niobium at the Σ9 (221)[1-10] symmetric tilt grain boundary in bcc molybdenum (substitutional at the most compressed Mo site, one solute per 0.89 nm²) was studied in r²SCAN (remark: this method missed its lab check), where its E<sub>seg</sub> relative to a substitutional site in bulk Mo (negative if bound) equals 0.60 eV.